Simulation summary

RPBE + transition-state theory with a kT/h prefactor gives a Si dangling bond (backed by two Ge and one Si) near the interface of HfO2/SiO2 on Si0.75Ge0.25(001) strained to Si (0.6 Å into the Si0.75Ge0.25 from interface 4, the lower (001) face of Si0.75Ge0.25 against SiO2, total charge 0, reaction: Si-H + H′2 → Si-H′ + HH′) (remark: one path at one site in one model; the same calculation in HSE06 missed its lab check) a log10 kf (kf in s⁻¹, ZPE-corrected) at 125 °C of -16.3, a log10 kf (kf in s⁻¹, ZPE-corrected) at 400 °C of -4.1, a log10 kr (s⁻¹, ZPE-corrected, T = 125 °C) of -16.2 and a log10 kr (s⁻¹, ZPE-corrected, T = 400 °C) of -4.1.

DD-r2SCAN predicts that a substitutional carbon impurity at the oxygen site in monoclinic HfO2 (P21/c) (on the O site with 4 Hf neighbours at a mean 2.20 Å, net spin 1 μB at charge +1 and 0 μB at charge 0, in a metastable form at charge +1) (remark: one charge is never the lowest (negative U)) has a mass-weighted atomic displacement between the relaxed +1 and 0 charge states of 2.95 amu^½ Å and a largest atom displacement on changing charge state, +1/0 of 0.17 Å.

LC-ωPBE-D3(BJ)/SMD//B3LYP-D4 predicts that the aqueous cleavage of the Al-O bond of Al(OH)2(H2O)-OSi(OH)3 (a cluster model of a silicate of Al) by oxalic acid (3 further explicit waters, etchant at 1 mol/L, a path on which the metal first binds the new group) (remark: this method missed its lab check; includes the metal's uptake of water; the metal may hold too few waters; forms with a further bridge, which can be much lower, were left out) has a Gibbs free energy of the reactant complex relative to the separated reactants at 25 °C of -13.0 kJ mol⁻¹, a relative Gibbs energy of TS1 (Al-O formation, 25 °C, separated reactants taken as zero) of 9.4 kJ mol⁻¹, a Gibbs free energy at 25 °C of intermediate Int1 (after the metal binds a new ligand other than water, before bond cleavage) referenced to the infinitely separated reactants of -46.2 kJ mol⁻¹, a G(TS2) − ΣG(isolated reactants) for the Al–O bond-forming step at 25 °C of -20.3 kJ mol⁻¹, a relative Gibbs energy ΔG of INT2 (bond uncleaved, incoming non-water group bound to the metal, 25 °C, separated reactants as zero) of -92.7 kJ mol⁻¹ and a Gibbs energy ΔG of transition state 3 (hydrogen transfer step) with respect to infinitely separated reactants at 25 °C of -51.9 kJ mol⁻¹.

ωB97M-V/SMD//B3LYP-D4 with no outer waters gives [TaO(C2H4NO2)(OH)3]⁻ dissolved in water (distorted octahedral, singlet, ligand bound by 1 amine N and 1 carboxyl O; ligand, in any protonation state: glycinate) an E(HOMO) of -10.044 eV, a lowest virtual orbital energy εL (possibly a diffuse state) of 0.869 eV, a ΔE_solv (continuum model) of -326.7 kJ mol⁻¹ and a μ (center-of-mass origin) of 7.34 D.

r2SCAN ΔSCF predicts that an O atom (of a hydroxyl; neighbours In at 2.13 Å (which has 5 O), In at 2.19 Å (6 O); H at 0.987 Å; 0.99 Å from the defect) at interstitial H (charge +1; as a hydroxyl; nearest metals In at 2.6 Å, In at 2.6 Å, In at 2.9 Å, Ga at 3.1 Å and In at 3.1 Å) in InGaZnO4 in a low-density amorphous state at 5.24 g/cm³ (remark: a learned potential made the glass; without the cell's charged background, about 0.2 eV higher per unit of positive charge) has an EB(O 1s) − ⟨EB(O 1s, defect-free film)⟩ of 0.94 eV.

r2SCAN+rVV10 predicts that the etch step (*NH)(*O)2SiF + H2O(g) → (*NH)(*O)SiF(OH) + *OH (H2O breaking the Si-O back bond; NH in place of one of the site's O neighbours) on α-cristobalite SiO2(101) with 4.9 single silanols per nm² (1.63 nm² cell) (remark: charges from the smooth valence density) has a partial charge (Bader) on the reacting silicon at the transition state of 3.22 e and a partial charge (Bader) on the reacting hydrogen at the transition state of 0.66 e.

LDA gives layered hexagonal (held flat) GaN with Lu on 16.7% of the cation sites (clamped to the wurtzite phase's (0001) plane at -2% biaxial strain, one quasi-random Ga40Lu8N48 cell) (remark: not checked against measurements) a ΔE relative to the wurtzite film of 554.2 meV per formula unit.

HSE06 on r2SCAN geometries gives an added In atom in a-SiOCN (11% H) (mean over cells' lowest sites) (remark: not checked against measurements; the glass is a bond-switching model; charge or spin leaves the guest in some cells) a (2+/+) thermodynamic transition level above the valence band edge of 0.05 eV.

ωB97M-V//ωB97X-D3(BJ) gives the gas-phase ligand exchange Ni(CH2CHCH2)Cp + SiH2Cl2 → NiHCp + SiHCl2CH2CHCH2 (remark: not checked against measurements; part of the path wasn't followed, so the barrier may be higher) an enthalpy of activation at 298 K (singlet pathway, from separated reactants) of 75.6 kJ mol⁻¹.

LDA on rescaled PBEsol geometries gives the step along [1-10] on the (110) surface of WSi2 (C11b structure, unreconstructed, one layer high, from the vicinal (3 3 -2) surface with terraces 11.7 Å wide, second lowest-energy edge termination in PBEsol at midway chemical potentials, whose least coordinated atom is Si with 5 neighbours, stoichiometric) (remark: the same calculation in r2SCAN+rVV10 missed its lab check; the unreconstructed terrace may be unstable against steps) an E_step per period along the step of 636 meV and a step line energy of 140.8 meV/Å.

ωB97M-V//ωB97X-D3(BJ) gives gaseous Ta(SH)3 (name: tris(sulfanyl)tantalum) (remark: a ground state's spin is unsure; the neutral has a lower form) a lowest-energy spin multiplicity of 1.

r2SCAN predicts that vacancy-assisted ruthenium migration in W (Im-3m) (on W's site, paired with a vacancy of W) (remark: not checked against measurements) has an activation energy for migration in three dimensions of 1.79 eV, a maximum saddle-point energy of the dopant-moving jumps, with the lowest dopant–vacancy pair as zero of 1.40 eV and a vacancy–solute binding energy, positive for attraction of 0.52 eV.

B3LYP-D4/C-PCM predicts that the fourth transition state in the aqueous cleavage of the Si-N bond of Si(NH2)3-NHSi(OH)3 (a cluster model of silicon nitride) by HF with H3O⁺ (3 further explicit waters, etchant at 1 mol/L, its parts already together, associative path; at this point: H transfer) has an internuclear distance of the scissile Si–N bond to the leaving group of 1.770 Å and a magnitude of the unstable-mode frequency of 552 cm^-1.

HISS predicts that Cl_i in a-In-Ga-Zn-O (In:Ga:Zn = 1:1:4) (mean over sites, Fermi level at the conduction band minimum, against ½Cl2) (remark: a learned potential made the glass; not checked against measurements) has an E_f (q = -1) of -1.68 eV.

B3LYP-D4/C-PCM with no outer waters gives aqueous-phase [RuF2(H2O)4]2+ (octahedral, triplet) a length of the O–H bond to the most positive H atom of 0.977 Å, a ZPE correction of 290.3 kJ mol⁻¹ and a Ru coordination number of 6.

DLPNO-CCSD(T)/CBS//B3LYP-D4 plus ωB97M-V/SMD solvation predicts that the wet-etch step in which aqueous OH⁻ breaks the Si-O bond of the SiO2 cluster model Si(OSiH3)(OH)2-OSiH3 (3 further explicit waters, etchant at 1 mol/L, associative path) (remark: this method missed its lab check; the change with temperature is unreliable) has a common logarithm of the transition-state theory (TST) rate per bond per second in 1 molar etchant at 80 °C of 4.1.

r2SCAN-D4//ωB97X-D3(BJ) gives gaseous GaHFCl (name: chlorofluorohydridogallium) (remark: this method's mean absolute error is over its lab check's limit) a VIE of 11.68 eV.

r2SCAN+rVV10 predicts that SiH3(NMe2) adsorbed on bare monoclinic ZrO2(-111) (coverage 0.75 per nm², intact) has a surface deformation energy of 1.18 eV, a molecular deformation energy on adsorption of 2.30 eV, an interaction term of the adsorption energy, with adsorbate and surface in their deformed geometries of -5.20 eV and a nonlocal dispersion component of E_ads of -0.52 eV.

r2SCAN gives Si on Hf's site in a stack of amorphous HfO2 between Ti3AlC(001) electrodes (3.2 Å from the electrode's outer plane at interface 1, in the amorphous HfO2, at a site bonded to 1 Al + 5 O, 7.2×10¹³ per cm²) (remark: one site in one model) a defect-induced gain in Bader electrons of the electrode of -0.19, a minimum bond length at the Si atom (Si–O bond) of 1.61 Å and a qB(Si), the net Bader charge of 3.31 e.

r2SCAN+rVV10 gives a substitutional boron impurity at the phosphorus site in InP a closest boron–indium distance, charge state -1 of 2.25 Å and a B off-site displacement, q = -1 of 0.02 Å.

HSE06 on r2SCAN+rVV10 geometries gives rutile-type TiO2 ((101) film strained 25% of the way to the lattice of SnO2, space group P1) (remark: not checked against measurements; its symmetry isn't settled) a computed E_gap of 3.41 eV.

r2SCAN-D4//ωB97X-D3(BJ) predicts that the gas-phase adduct of CuCl with HI preceding oxidative addition to form CuHClI (singlet) (remark: not checked against measurements) has a H(298 K) − ΣH(free reactants, 298 K) of -113.5 kJ mol⁻¹.

r2SCAN (VASP) gives interstitial copper at an intrinsic stacking fault on the (111) plane of AlP (F-43m) (charge +1) a Bader charge of Cu at the lowest-energy site in the fault of 0.0 e, a d_min(Cu–P) at the minimum-energy site in the fault of 2.272 Å, a Bader charge on Cu in the bulk-like region far from the fault of 0.2 e and a shortest Cu–P bond length far from the fault of 2.386 Å.

ωB97M-V/C-PCM//B3LYP-D4 gives the aqueous cleavage of the Ge-S bond of Ge(OH)3-SGeH3 (a cluster model of sulfur-passivated germanium) by OH⁻ (3 further explicit waters, etchant at 1 mol/L, associative path) (remark: this method missed its lab check; the change with temperature is unreliable) a common logarithm of the transition-state theory (TST) rate per bond per second in 1 molar etchant at 80 °C of 7.2.

LDA predicts that Ti-substituted ZrO2 with the tetragonal P42/nmc structure and an Ti cation fraction of 37.5% (stress-free, one quasi-random Zr20Ti12O64 cell) (remark: the same calculation in r2SCAN+rVV10 missed its lab check; the tetragonal cell is distorted, and is tetragonal only on average) has an orientationally averaged static dielectric constant, clamped cell of 44.7, a lowest principal low-frequency permittivity at constant strain, electronic plus ionic of 23.1, an intermediate principal static dielectric constant (strain-clamped) of 48.8 and a largest principal static εr at constant strain of 62.1.

r2SCAN+rVV10 gives Y- and Ta-codoped o-ZrO2 (Pca2₁), Y at 6.25% and Ta at 6.25% of the cation sublattice ((001) film at +2% biaxial strain, one quasi-random Zr28Y2Ta2O64 cell, uniform polarization reversal with oxygen crossing the cation planes, through Pbcm) (remark: not checked against measurements) a transition-state energy for polarization switching, relative to the initial polar state of 137.3 meV per formula unit, a ΔE between final and initial polarization states, E_final − E_initial, with dopants kept on their original sites of -0.4 meV per formula unit and a ½ΔP on switching, c-axis component of 70.8 μC cm⁻².

PBEsol on r2SCAN+rVV10 geometries predicts that substitutional Ta_Hf defect at the (010) 180° domain wall of Pca2_1 HfO2 (with the tetragonal pattern kept and the polar layers in register, charge +1, defect at (0, 0, 0) of the non-polar parent's cell, one defect per 53 Å² of wall, wall moving with oxygen staying in its cation tetrahedron) (remark: not checked against measurements; uncorrected for its images' field, which can attract the wall) has an energy barrier for the DW to step through the point defect, easy direction of motion of 0.388 eV, a domain-wall step barrier through the defect, harder direction of 0.417 eV, a largest overall uphill energy for the domain wall to get past the defect, easier of the two directions of 0.424 eV and a maximum cumulative energy rise as the domain wall passes the defect, harder direction of 0.425 eV.

rev-vdW-DF2 gives TiCl3 on Si-terminated C54-TiSi2(111) a shortest bond from adsorbate Ti to surface Ti of 2.83 Å, a shortest interfacial Ti–Si bond, adsorbate Ti to surface Si of 2.96 Å and a longest titanium-chlorine bond length in the adsorbate of 2.24 Å.

r2SCAN gives an O atom (bonded to 2 In and 2 Zn; 3.02 Å from the defect) at interstitial H (charge -1; as a hydroxyl; nearest metals Zn at 2.4 Å, Zn at 2.5 Å, In at 2.6 Å, In at 2.6 Å and In at 2.8 Å) in non-crystalline In-Zn oxide of metal composition In:Zn = 1:2 (remark: such values missed their lab check; a learned potential made the glass; it may ionize in a larger cell; metals trap two of the electrons, and in HSE06 such forms are almost never as stable as charge +1; includes a lasting rearrangement of the glass) a ¹⁷O NMR quadrupolar coupling parameter C_Q of 6.51 MHz and a quadrupole asymmetry parameter η of 0.13.

LAK on r2SCAN geometries predicts that an O atom (bonded to 4 In; 2.67 Å from the defect) at an O vacancy holding two H (charge 0; as two H on metals; the missing O was bonded to 4 In; nearest metals In at 1.8 Å, In at 2.4 Å, In at 2.5 Å, In at 3.1 Å and In at 3.7 Å) in In2O3 in the amorphous phase (remark: such values missed their lab check; a learned potential made the glass) has a ¹⁷O NMR quadrupolar coupling parameter C_Q of 3.72 MHz.

r2SCAN+rVV10//rev-vdW-DF2 gives the reaction Al(N(CH3)2)(Me-amd)* → Al(Me-amd)* + N(CH3)2* on Al-terminated RuAl(100) (Me-amd: N,N'-dimethylacetamidinate) (remark: the same calculation in rev-vdW-DF2 missed its lab check) an Ea from the adsorbed reactant of 1.12 eV.

optB88-vdW//rev-vdW-DF2 predicts that the reaction MoCp(CO)2(NO)* + H* → Mo(CO)2(NO)* + CpH* on Mo(110) (remark: the same calculation in rev-vdW-DF2 missed its lab check; only an estimate, as no saddle converged) has a ΔE‡ from the separately adsorbed reactants of 3.50 eV.